First-principles data

1. ordered YZnAl2Si0.5Ge0.5 in Amm2, no. 38: DFT-r2SCAN enthalpy of formation -0.41 eV atom⁻¹